intermetallic SrIrCd4 (Pmma) by DFT (r2SCAN) (remark: doubtful: it includes the strain energy of another functional's geometry) → formation energy from the elements -0.21 eV/atom
yttrium scandium aluminum nitride (Y2ScAlN4) (R3m) by DFT (PBE) (remark: doubtful: it includes the strain energy of another functional's geometry) → formation energy from the elements -1.73 eV/atom
Cs2BiSbO4 (P1) by DFT (PBEsol) → formation energy from the elements -1.49 eV/atom
rhombohedral lanthanum gallate by DFT (PBE) → formation energy from the elements -2.64 eV/atom
ordered In1.5Ga0.5S3 (R3) by SCAN (remark: doubtful: it includes the strain energy of another functional's geometry) → formation energy from the elements -0.71 eV/atom
zinc-blende tin carbide by DFT (r2SCAN) → formation energy from the elements 0.69 eV/atom
ordered Bi2Se1.5Te1.5 (Pm) by DFT-LDA (remark: doubtful: it includes the strain energy of another functional's geometry) → formation energy from the elements -0.20 eV/atom
tantalum niobium carbide (TaNbC) (P3m1) by optB88-vdW (remark: doubtful: it includes the strain energy of another functional's geometry) → formation energy from the elements -0.61 eV/atom
ordered CdS0.5Se0.5 (Cm), Cm order with 50% unlike pairs by WC → formation energy from the elements -0.60 eV/atom
InGaSeTe (P3m1) by PBE+D3(BJ) → formation energy from the elements -0.37 eV/atom
yttrium scandium aluminum nitride (Y3Sc2Al3N8) (Cm) by DFT (r2SCAN) (remark: doubtful: it includes the strain energy of another functional's geometry) → formation energy from the elements -1.64 eV/atom
Sc2O2Se (I4/mmm) by WC (remark: doubtful: it includes the strain energy of another functional's geometry) → formation energy from the elements -3.07 eV/atom
tetrataenite (NiFe) by DFT (PBE) → formation energy from the elements -0.07 eV/atom
ordered AlP0.5As0.5 (P213) by revPBE+D3(BJ) (remark: doubtful: it includes the strain energy of another functional's geometry) → formation energy from the elements -0.31 eV/atom
Nb4CP3 (P3m1) by DFT (r2SCAN) → formation energy from the elements -0.76 eV/atom
Cs2SnBr3I3 (Fmm2) by DFT (PBE) (remark: doubtful: it includes the strain energy of another functional's geometry) → formation energy from the elements -1.19 eV/atom
Ta11Nb2Cr6Fe7 (R-3m) by DFT (PBE) → formation energy from the elements -0.11 eV/atom
TiSnS4 (P3m1) by MACE-MPA-0+D3(BJ) (machine-learned potential) → formation energy from the elements -0.93 eV/atom
ordered V5Ge1.5Si1.5 (P-62m) by SevenNet-0 (machine-learned potential) → formation energy from the elements -0.43 eV/atom
In2S2Se (Cc) by PET-MAD-S 1.6 (machine-learned potential) → formation energy from the elements -0.72 eV/atom
intermetallic ThLa (Pm-3m) by SevenNet-0 (machine-learned potential) → formation energy from the elements 0.14 eV/atom
Ti8CN3 (P2/m) by PET-MAD-S 1.6 (machine-learned potential) → formation energy from the elements -1.32 eV/atom
titanium bismuth antimonide (Ti6BiSb) (P-6m2) by rSCAN (remark: doubtful: it includes the strain energy of another functional's geometry) → formation energy from the elements -0.25 eV/atom
K3Mo2O7I (P63/mmc) by RPBE (remark: doubtful: it includes the strain energy of another functional's geometry) → formation energy from the elements -1.94 eV/atom
ordered Zr0.25Ti0.75Si (Pmm2) by SevenNet-l3i5 (machine-learned potential) (remark: doubtful: it relaxed to a cell whose proportions differ from the given one's by over 8%) → formation energy from the elements -0.54 eV/atom
titanium zinc lead carbide (Ti4ZnPbC2) (P-6m2) by PET-OMat-S (machine-learned potential) → formation energy from the elements -0.59 eV/atom
GaB3N2As2 (P3m1) by rev-vdW-DF2 → formation energy from the elements 0.44 eV/atom
HfSnSiGeTe8, nanosheet by revPBE (remark: doubtful: it includes the strain energy of another functional's geometry) → formation energy from the elements -0.27 eV/atom
intermetallic CoFe (Imma) by r2SCAN+rVV10 (remark: doubtful: it includes the strain energy of another functional's geometry) → formation energy from the elements 0.01 eV/atom
ZnAl2P2I2 (C2) by DFT (r2SCAN) (remark: doubtful: it includes the strain energy of another functional's geometry) → formation energy from the elements -0.45 eV/atom
intermetallic Co3Ni4Al4 (P3m1) by MACE-MPA-0 (machine-learned potential) → formation energy from the elements -0.33 eV/atom
lead germanide (PbGe) (F-43m) by DFT (PBE) → formation energy from the elements 0.25 eV/atom